Computed values

RPBE predicts that the (11-20) surface of CdZnTe2 (R3m) (8.9 Å film) (remark: doubtful: it includes the strain energy of another functional's geometry) has a surface energy γ of 0.15 J/m^2.

PET-MAD-S 1.6 (machine-learned potential) predicts that the (11-20) CdPbSeTe surface (R3m, #160) (6.4 Å film) has a surface energy γ of 0.25 J/m^2.

PBE gives the (010) Ga2InN3 surface (Imm2, #44) (5.0 Å film) a surface energy γ of 1.60 J/m^2.

PET-OMat-S (machine-learned potential) predicts that the (010) AlCrB3 surface (Cm, #8) (5.9 Å film) has a surface energy γ of 2.31 J/m^2.